Within r2SCAN, Ti₃MoN₄(021) in No. 65 is found to have a work function of 2.97 eV.

Within r2SCAN, Ba₂Zr₂CdAl₇(0001) in No. 164 is found to have a work function of 2.38 eV.

Ti₄N₃(201) in No. 65 was studied in r2SCAN, where its work function equals 3.00 eV.

Within r2SCAN, the (001) surface of Ta7C6 in I4/mmm is found to have a work function of 3.46 eV.

Within r²SCAN+rVV10, the (0001) surface of NaTh2Ga2Ge2N2 in R-3m is found to have a work function of 2.17 eV.

Within r2SCAN, LaNiGa₂(100) in No. 63 (ISPIN = 1) is found to have a work function of 3.55 eV.

Within r2SCAN, the (116) surface of CaMnPt6Al2 in I4/mmm is found to have a work function of 4.23 eV.

Mg₁₆Al₁₃(100) in No. 217 was studied in r2SCAN, where its work function equals 3.99 eV.